Computed values

H/Si(100)-(2×1) at one H per dimer atom, reaction Si-H* + TiBr4 → Si-Br* + TiHBr3, surface cell area 1.18 nm² by optB88-vdW//r2SCAN+rVV10 (remark: not checked against measurements) → reaction energy to the adsorbed products, relative to the separated reactants 0.43 eV, E(separated products) − E(separated reactants) 0.95 eV, desorption energy E$_{des}$ of the gas-phase product 0.52 eV
a single Cu adatom at a B step (with a triangular microfacet), with Ta in every second site of its edge, of Cu(111) by transition-state theory on PBEsol with r2SCAN+rVV10's prefactor (remark: the same calculation in r2SCAN+rVV10 missed its lab check on barriers; the adatom is metastable, as it's lower once it enters or rearranges the surface; the added element's arrangement is assumed) → edge-diffusion jump rate per path along the base of the step at 25 °C 7.9 s⁻¹, edge-diffusion jump rate per path along the base of the step at 100 °C 1700 s⁻¹, edge-diffusion jump rate per path along the base of the step at 250 °C 740000 s⁻¹, edge-diffusion jump rate per path along the base of the step at 400 °C 2.2e+07 s⁻¹
MoH2(EtCp)2/HCOOH thermal ALD process for Mo on Mo(110), doses: 10 Pa for 2 s then 100 Pa for 10 s, with 5 s purges by a mean-field microkinetic model on r2SCAN+rVV10//rev-vdW-DF2 (worse than guessing on published processes) (remark: this model missed its lab check; the precursor already loosens a ligand as it lands; the model has no sink for the precursor's carbon, so any that stays limits growth; saturation is unsure, as dense layers rebuild the surface; self-limited growth, with solid MoO2 favoured) → net Mo growth per cycle at 400 °C 1.6 atoms/nm²
cyclo-[C(C(CH$_{2}$)(CH$_{3}$))CHCHC(CH$_{3}$)CHCH] on Ru(0001) by detailed balance with unit sticking on RPBE//rev-vdW-DF2 (remark: the same calculation in rev-vdW-DF2 missed its lab check on binding energies) → desorption rate constant at 200 °C, log10(k/s⁻¹) 7.9, desorption rate constant at 300 °C, log10(k/s⁻¹) 10.1, desorption rate constant at 400 °C, log10(k/s⁻¹) 11.6
fluorine-modified In$_{2}$O$_{3}$(111) (bixbyite, bare starting surface, 6.8 substitutions/nm², each replacing one O with 2 F), reaction O(surface) + 2 HF(g) → 2 F(surface) + H2O(g), 1.78 nm² supercell by rev-vdW-DF2//r2SCAN+rVV10 (remark: not checked against measurements; a rebuilt layer, which a real surface needn't reach) → average reaction energy from zero to this coverage -1.34 eV, mean differential reaction energy over the coverage step from 5.1 per nm² to this coverage -1.17 eV
reaction of HF with SiF(OH)(OSiH$_{3}$)$_{2}$ in water to give SiH$_{3}$(OH) and SiF$_{2}$(OH)(OSiH$_{3}$), in pure water, 1 M undissociated molecules, continuum solvation only by ωB97M-V/SMD//B3LYP-D4 (remark: checked against only a few measurements; the continuum hydrates HF too weakly) → free-energy change ΔG from reactants to products at 25 °C -22.4 kJ mol⁻¹, E$_{el}$(products) − E$_{el}$(reactants) -17.9 kJ mol⁻¹
an isolated pair of neutral Ni and Xe atoms, lowest electronic state found, relative to the separate atoms by scalar-relativistic Hartree-Fock (remark: not checked against measurements) → E$_{int}$ at R = 2.2 Å 3.352 eV, E$_{int}$ at R = 2.4 Å 2.138 eV, E$_{int}$ at R = 2.6 Å 1.409 eV, E$_{int}$ at R = 2.8 Å 0.945 eV
thermal ALD of TiAl on Al-terminated γ-TiAl(110) from TiBr4, then Al(CH3)2Cl, then H2, doses: 10 Pa for 2 s then 100 Pa for 10 s then 100 Pa for 10 s, with 5 s purges by a mean-field microkinetic model on rev-vdW-DF2 (worse than guessing on published processes) (remark: this model missed its lab check; saturation is unsure, as dense layers rebuild the surface; the cycles deposit an excess of the co-reactant's metal, with solid C favoured; the co-reactant alone keeps depositing its own metal) → net Al growth per cycle at 400 °C 18 atoms/nm², net Ti growth per cycle at 400 °C 0.00 atoms/nm²
layered hexagonal AlN (layers constrained to be planar) with 8.33% of all cations replaced by Y, exclusively in alternate basal planes, fully relaxed Al$_{44}$Y$_{4}$N$_{48}$ supercell by DFT-LDA (remark: not checked against measurements) → a-axis length 3.327 Å, cell length c 4.231 Å
gas-phase dissociation InH3(C2H4)⁺ (rearranged) → InH3⁺ (as loosely held pieces) + C2H4 by ωB97M-V//ωB97X-D3(BJ) (remark: not checked against measurements) → dissociation energy D_0 2.44 eV
SiHI$_{2}$(ads) → SiI$_{2}$(ads) + H(ads) on Si-terminated RhSi(011) (MnP type, axes b < a < c) by r2SCAN+rVV10//rev-vdW-DF2 (remark: not checked against measurements) → reaction energy E$_{rxn}$, non-interacting separate adsorbates -0.15 eV
m-hafnium dioxide, W$_{\mathrm{Hf}}$, charge -1, spin 3/2, about C1 symmetry, nucleus: Hf with 7 O at 2.02 to 2.26 Å, 3.35 Å from the atom with the most spin by DD-PBE0 on HSE06 geometries → spin-up minus spin-down electron count in the atom's Voronoi cell 0.013 electrons
HCN* → CN* + H* on Al/Sc-terminated Al$_{3}$Sc(111) by r2SCAN+rVV10//rev-vdW-DF2 (remark: the same calculation in rev-vdW-DF2 missed its lab check) → forward barrier E$_{a}$,fwd, referenced to the adsorbed reactant 1.21 eV, saddle-point energy with respect to the gaseous reactant -0.73 eV
hafnon (hafnium(IV) silicate), P$_{\mathrm{Si}}$, total magnetic moment 1 μB for q = -2 and 0 μB for q = -3 by DD-r2SCAN (remark: one charge is never the lowest (negative U); it has rearranged away from the named sites) → charge-state transition level (3-/2-) referenced to the VBM 6.69 eV, charge-state transition level (3-/2-) under the CBM 1.89 eV
Si$_{0.5}$Ge$_{0.5}$(100)(2×1) at 1 ML H coverage (one H on each dimer atom), reaction BuSH → SBu* + H* (by S-H scission, opening one of the surface's Si-Ge bonds; BuSH = butanethiol), surface cell area 1.22 nm² by r2SCAN+rVV10 (remark: one random arrangement of the alloy; the saddle covers only part of the step) → H–Ge separation at the saddle point for the bond that forms 2.71 Å, S–Si separation at the saddle point for the bond that forms 2.28 Å, S–H separation at the saddle point for the bond that breaks 1.36 Å, Ge–Si separation at the saddle point for the bond that breaks 3.68 Å, lower bound on the imaginary frequency of the transition state 83 cm-1, ZPE correction to E$_{TS}$ (reference: separated reactants) 0.03 eV
asymmetric 52.2° grain boundary (3 -4 0)/(2 -11 10) (Σ75) in bcc Ta by LAK + Landauer transport (remark: the same calculation in r2SCAN missed its lab check; may depend on the cell's size; may not be converged) → resistance-area product 0.874 fΩ m², mean electron reflection probability for incidence from the (3 $\bar{4}$ 0) grain 59.1 %, mean electron reflection probability for incidence from the (2 $\bar{1}$1 10) grain 58.6 %, Landauer G/A 0.6738 ×10¹⁵ S/m²
Zn$_{2}$La [Imma, #74], relaxed using the r2SCAN functional, a the shortest axis and b the longest by r2SCAN + spin-orbit coupling + Boltzmann transport with a constant mean free path (remark: the same calculation in r2SCAN missed its lab check) → effective carrier density derived from the magnitude of the averaged Hall coefficient at 295 K 7.27 ×10²² cm⁻³, 295 K Hall mobility per nm of MFP 0.590 cm²/(V s)
intermediate in the gas-phase ligand metathesis Rh(CH$_{2}$CHCH$_{2}$)$_{3}$ + Al(CH$_{3}$)$_{2}$Cl → Rh(CH$_{2}$CHCH$_{2}$)$_{2}$Cl + Al(CH$_{2}$CHCH$_{2}$)(CH$_{3}$)$_{2}$, singlet spin state, old bonds retained alongside the new by PBE0-D3(BJ)//ωB97X-D3(BJ) (remark: not checked against measurements) → ΔH_298 with respect to the isolated reactants -45.8 kJ mol⁻¹
Al$_{7}$GaN$_{8}$ [Cm, #8], Pt$_{\mathrm{Al}}$, atomically ordered alloy, substitution at the 2a Wyckoff site, 4 neighbouring N atoms, average site–N distance 1.90 Å by DD-RSH-CAM (remark: spin-orbit coupling matters here, and is left out; less sure for a partly filled d or f shell; a charge may not be stable) → charge-state transition level (2+/3+) referenced to the VBM 0.27 eV, charge-state transition level (2+/3+) under the CBM 5.71 eV
monolayer 2H-WSe$_{2}$:V (free-standing), V on the W site with an adjacent vacancy of Se by HSE06 hybrid DFT (remark: such values missed their lab check) → charge-state transition level (0/+) referenced to the VBM -0.14 eV, charge-state transition level (0/+) under the CBM 2.22 eV, (+1/0) charge transition level relative to the vacuum level -5.62 eV, charge-state transition level (-/0) referenced to the VBM 0.66 eV, charge-state transition level (-/0) under the CBM 1.42 eV, (0/-1) charge transition level relative to the vacuum level -4.82 eV
gas-phase reaction SiCl3(NMe2) → SiHCl3 + MeN=CH2 by ωB97M(2)//PBE0-D3(BJ) (remark: not checked against measurements) → Δ‡H at 298 K (one step) 323.7 kJ mol⁻¹
bond scission in Mo(NH$_{3}$)F$_{5}$* to give MoF$_{5}$* and NH$_{3}$* on a β-Mo$_{2}$N(001) slab terminated by Mo and N atoms by rev-vdW-DF2 (remark: this method puts whole depositions too far uphill; the program warned about an electronic state) → reaction energy E$_{rxn}$, non-interacting separate adsorbates -1.49 eV
bare (111)-oriented Cu$_{2}$O surface, ordered monolayer of the phosphonic acid C18H39O3P (R-PO(OH)2 → RPO3H* + H*, R = octadecyl, H* on a surface anion) by rev-vdW-DF2 (remark: not checked against measurements; a non-stoichiometric surface may be more stable; a small difference, which magnifies errors; at one density or more, not every molecule is bonded to the surface; at one density or more, protons moved, so the layer isn't quite the equation's product; at one density or more, includes a rearrangement of the surface) → incremental reaction energy per added molecule (3.23 → 4.84 nm⁻², negative if exothermic) -3.1 eV
gas-phase dissociative ionization e⁻ + Rh(EtCp)(C2H4) → Rh(C2H4) + EtCp⁺ + 2 e⁻ by r2SCAN-D4//ωB97X-D3(BJ) (remark: not checked against measurements; a ground state's spin is unsure) → thermochemical threshold E$_{th}$(0 K) 11.05 eV